- BiF4O4P3 (P1): r²SCAN+D4 average volume per atom 15.4 Å3/atom